Simulation summary

| formula | symmetry | method | remark | theoretical energy band gap [eV] |
|---|---|---|---|---|
| Cs4H6Sr | #167 | r²SCAN+rVV10 | - | 3.3 |
| MoNd3O7 | #19 | HSE06 | 4f levels left out | 2.0 |